First-principles data

| formula | system | theory | Rh 3d5/2 XPS peak position on a Fermi-referenced binding-energy scale calibrated with one measured line [eV] | Rh 3d5/2 chemical shift referenced to the substrate's own Rh 3d5/2 line [eV] |
|---|---|---|---|---|
| bare Rh(111) surface | surface Rh atom (bonded to 9 Rh, and to O of the adsorbate; 0.1 Å above the adsorbate-free surface's top heavy atom) beside intact adsorbed acetic acid, coverage 1.01 per nm² | RPBE ΔSCF on r2SCAN+rVV10 geometries | 307.06 | -0.16 |